HSE06 predicts that orthorhombic Cu5 Ge1 Pd6 [#65] has a calculated electronic band gap of 0.00 eV.

PBEsol predicts that trigonal K6 O2 Se1 [#162] (remark: without LO-TO splitting) has a highest optical phonon frequency at Γ of 295 1/cm.

GAM gives rhombohedral Sc4 Si1 Zn3 (10-10) [#166] (film thickness 6.7 Å) a calculated electronic band gap of 0.00 eV.

rMS-RPBEl gives a neutral gallium antisite on the rhodium site (Ga_Rh) (4-fold site) in tetragonal Ca2 Ga4 Ni1 Rh3 [#115] (30-site supercell) an electronic DOS in a window of about ±0.4 eV centered on the Fermi energy of 0.463 states/eV per atom.

r2SCANh gives monoclinic Al1 Bi1 Nb1 O8 Ta1 [#3] a 50th-percentile optical transition energy of 8.005 eV.

r²SCAN predicts that neutral interstitial gallium (Ga_i) in monoclinic ordered Ga0.375Al0.625As [#8] (64-site supercell) has a displacement d_max of the most displaced host atom of 0.159 Å.

r2SCAN+SOC predicts that orthorhombic Ag1 La6 Mg5 [#65] (remark: doubtful: it includes the strain energy of another functional's geometry) has a formation energy of -0.14 eV atom⁻¹.

r2SCAN+rVV10 predicts that La6NiSn2 [Fm-3m] has an electronic DOS in a window of about ±0.2 eV centered on the Fermi energy of 0.869 states/eV per atom.

BEEF-vdW predicts that a (100) film of Y2RhNiAl (about 8 Å thick (on the ordered crystal's own axes), with Ga for the outermost Al) has an E_vac − E_F of 3.63 eV.

PBEsol gives monoclinic As1 P5 Y6 [#12] a frequency of the lowest Γ-point optical mode (negative values denote imaginary frequencies) of 124.7 1/cm.

r²SCAN gives LaAu2Zn2 [I4/mmm] a calculated electronic band gap of 0.00 eV.

PBEsol gives tetragonal ordered In0.5Al0.5P (110) [#122] (film thickness 8.0 Å) an ionization potential of 5.55 eV.

HSE06 gives monoclinic Ba1 Cd2 Cs2 Se4 [#12] a lattice parameter a of 17.50 Å, a lattice constant b of 4.543 Å, a lattice constant c of 8.736 Å, a ρ_calc of 4.820 g/cc, a mean nearest-neighbour distance of 2.947 Å and a conventional-cell β of 110.6 deg.

PBEsol+SOC predicts that hexagonal Co1 Mn5 (10-10) [#189] (film thickness 3.7 Å) (remark: doubtful) has a magnetic moment per atom of 1.07 Bohr magnetons per atom.

LDA predicts that hexagonal Ba3 Bi2 Na3 P1 [#189] (remark: doubtful: it includes the strain energy of another functional's geometry) has a formation energy of -0.79 eV atom⁻¹.

r2SCAN+D4 predicts that a two-dimensional structure of orthorhombic Se1 Si1 [#36] (2-layer) has a cleaving energy of 0.23 J m⁻².

LDA gives HfTiPd4O12 [C2/m] (remark: doubtful) a hole eff. mass (directional harmonic avg.) of 1.226 m₀.

PET-MAD-S 1.6 (machine-learned potential) gives tetragonal Hf2 Pd1 Pt3 [#99] a polycrystalline shear modulus in the Voigt-Reuss-Hill approximation of 48.30 GPa, a Hill Young's modulus E_H of 132.2 GPa, a C11 of 194.4 GPa, a C12 of 170.4 GPa, a C13 of 133.0 GPa and a C33 of 253.3 GPa.

HSE06 gives a neutral N interstitial in MoIr6Rh [P-6m2] (24-atom cell) an electronic DOS in a window of about ±0.4 eV centered on the Fermi energy of 0.698 states/eV per atom.

HSE06 gives tetragonal Fe1 Nb2 Pd1 (110) [#123] (film thickness 6.0 Å) an electronic DOS in a window of about ±0.2 eV centered on the Fermi energy of 0.545 states/eV per atom.

GLLB-SC predicts that zinc-blende CdS [F-43m] has a calculated electronic band gap of 2.36 eV. Measurements on CdS (F-43m) find a band gap of 2.42 eV (sphalerite, 298 K).

HSE06 gives hexagonal Ga5 Rh1 Zr3 (10-10) [#189] (film thickness 22.9 Å) a calculated electronic band gap of 0.00 eV.

HSE06 gives tetragonal Mo1 Rh2 Ti3 [#123] a calculated electronic band gap of 0.00 eV.

r²SCAN predicts that a neutral N interstitial in Ti4SiN2 [Cmcm] (42-atom cell) has a displacement d_max of the most displaced host atom of 0.357 Å.